Computed values

Compound, Space group, System, Theory, Remark, Result
triclinic C26H34N4, P-1, at 1 GPa, GAM, doubtful, direction-averaged hole mass m_h (harmonic mean) 4.037 m0
orthorhombic Ge2SSe, Pmn21, +0.8% isotropic strain within the (010) plane, MS2, doubtful, direction-averaged hole mass m_h (harmonic mean) 0.391 m0
cubic perovskite silver tantalate, -, -, BLYP, -, direction-averaged hole mass m_h (harmonic mean) 1.666 m0; modulus of rigidity (Hill average) 89.97 GPa; E_Hill 234.1 GPa; elastic stiffness coefficient c11 389.4 GPa; elastic stiffness coefficient c12 99.46 GPa
rhombohedral LiNa4I5, R-3m, -, r²SCAN, -, direction-averaged hole mass m_h (harmonic mean) 0.874 m0
monoclinic CdLi4N2, C2/m, -, GGA-PBEsol, doubtful: it relaxed to a cell whose proportions differ from the given one's by over 8%, direction-averaged hole mass m_h (harmonic mean) 1.163 m0; modulus of rigidity (Hill average) 42.49 GPa; E_Hill 105.3 GPa; elastic stiffness coefficient c11 122.4 GPa; elastic stiffness coefficient c12 24.96 GPa
karrooite (MgTi2O5), Cmcm, +3.6% shear strain between [010] and [100], GGA-PBEsol, -, direction-averaged hole mass m_h (harmonic mean) 1.052 m0; E_strained − E_unstrained 2.343 meV/atom; shear component of the stress tensor 1.845 GPa
palmierite-type barium orthovanadate, -, +2% isotropic strain within the (0001) plane, r²SCAN, -, direction-averaged hole mass m_h (harmonic mean) 2.363 m0; E_strained − E_unstrained 4.374 meV/atom; average in-plane stress (tensile positive) 2.378 GPa
monoclinic ZrMo2O8 (zirconium(IV) molybdate), C2/m, "+1.6% [001] uniaxial strain, lateral dimensions fixed", r²SCAN, -, direction-averaged hole mass m_h (harmonic mean) 2.269 m0
Ca2CuWO6, C2/m, -, r²SCAN, doubtful, direction-averaged hole mass m_h (harmonic mean) 0.925 m0
monoclinic C18H10I2O2S2, P21/c, -, rVV10, doubtful, direction-averaged hole mass m_h (harmonic mean) 7.124 m0
monoclinic C6H3Cl2NO2, P21/m, at 2 GPa, rVV10, doubtful: two programs disagree under rVV10, direction-averaged hole mass m_h (harmonic mean) 3.236 m0
tetragonal CuCsC2, P4/mmm, -, r²SCAN+D3(BJ), doubtful, direction-averaged hole mass m_h (harmonic mean) 0.947 m0
monoclinic C6H16I2N2Pd, C2/c, at 4 GPa, rVV10, doubtful: the cell isn't fully relaxed, direction-averaged hole mass m_h (harmonic mean) 1.588 m0
cubic TlF (thallous fluoride), Fm-3m, -, GGA-PBEsol, -, direction-averaged hole mass m_h (harmonic mean) 0.436 m0
orthorhombic La2MgBaO5, Immm, -, r²SCAN, doubtful, direction-averaged hole mass m_h (harmonic mean) 2.034 m0
carbon dioxide-III, Cmce, at 4 GPa, LMBJ, -, direction-averaged hole mass m_h (harmonic mean) 3.106 m0